DFT results

Bi10O12(SeO4)3 (C2, no. 5), (100) slab, top layer BiO, then O, from the bulk band edges; HSE; ionization energy: 6.9 eV